Compound, Symmetry, Case, Functional, Remark, Result
wurtzite AlN, "P63mc, No. 186", "titanium–hydrogen complex (Ti_Al–H_i), charge -1, spin 1/2, about Cs symmetry, nucleus: H with 1 Ti at 1.73 Å and 2 Al at 1.79 Å, part of the defect, 1.73 Å from the atom with the most spin", r²SCAN on HSE06 geometries, -, ¹H isotropic hyperfine coupling constant -20.8 MHz; ¹H anisotropic hyperfine constant b (A∥ = a + 2b) 11.9 MHz; local spin population from Voronoi analysis 0.041 electrons
zinc blende InP, -, "nitrogen–hydrogen complex (N_P–H_i), charge 0, spin 1/2, about C3v symmetry, nucleus: H with 1 N at 1.03 Å, part of the defect, 2.32 Å from the atom with the most spin", HSE, -, ¹H isotropic hyperfine coupling constant -25.6 MHz; ¹H anisotropic hyperfine constant b (A∥ = a + 2b) 19.4 MHz; local spin population from Voronoi analysis 0.215 electrons; s contribution to the site's PAW-sphere spin magnetisation -0.005 electrons; Np↑ − Np↓ in the atom's PAW sphere 0.013 electrons
sapphire (Al2O3), -, "zirconium–hydrogen complex (Zr_Al–H_i), charge -2, spin 1, about C3 symmetry, nucleus: H with 1 Al at 1.61 Å and 1 Zr at 1.78 Å, part of the defect, 1.78 Å from the atom with the most spin", r²SCAN on HSE06 geometries, -, ¹H isotropic hyperfine coupling constant -15.1 MHz; ¹H anisotropic hyperfine constant b (A∥ = a + 2b) 5.33 MHz; local spin population from Voronoi analysis 0.127 electrons
periclase (MgO), -, "lithium–hydrogen complex (Li_Mg–H_i), charge -1, spin 1/2, about C3v symmetry, nucleus: H with 1 Li at 1.69 Å, 3 O at 1.90 Å and 3 Mg at 1.97 Å, part of the defect and with the most spin", HSE, this charge is never the stable one, ¹H isotropic hyperfine coupling constant 1198 MHz; ¹H anisotropic hyperfine constant b (A∥ = a + 2b) 6.91 MHz; local spin population from Voronoi analysis 0.528 electrons; s contribution to the site's PAW-sphere spin magnetisation 0.307 electrons; Np↑ − Np↓ in the atom's PAW sphere 0.001 electrons
ordered Hf0.5Zr0.5O2, "Pc, No. 7", "aluminum–hydrogen complex (Al_Hf–H_i), polar orthorhombic phase, Hf and Zr in alternate (001) planes, charge -1, spin 1/2, about C1 symmetry, nucleus: H with 1 O at 0.98 Å and 1 Zr at 2.46 Å, part of the defect, 3.0 Å from the atom with the most spin", HSE, this charge is never the stable one, ¹H isotropic hyperfine coupling constant 4.05 MHz; ¹H anisotropic hyperfine constant b (A∥ = a + 2b) 1.68 MHz; local spin population from Voronoi analysis 0.003 electrons; s contribution to the site's PAW-sphere spin magnetisation 0.001 electrons
zinc blende GaP, -, "zinc–hydrogen complex (Zn_Ga–H_i), charge -1, spin 1/2, about Cs symmetry, nucleus: H with 1 P at 1.51 Å, part of the defect, 4.08 Å from the atom with the most spin", HSE, this charge is never the stable one, ¹H isotropic hyperfine coupling constant 405 MHz; ¹H anisotropic hyperfine constant b (A∥ = a + 2b) 0.62 MHz; local spin population from Voronoi analysis 0.206 electrons; s contribution to the site's PAW-sphere spin magnetisation 0.104 electrons; Np↑ − Np↓ in the atom's PAW sphere -0.001 electrons